Calculated properties

Calculations on NbSiC2 (space group P63mc, No. 186) with DFT-PBE yield an average volume per atom of 12 Å³ per atom.
With DFT-PBEsol, we obtain for In3GaPAs3 (space group Pm, No. 6) (+1.2% biaxial strain in the (100) plane) a maximum distance from In to its first-shell neighbors of 2.654 Å and a relative change in the (100) interplanar spacing of -1.343 %.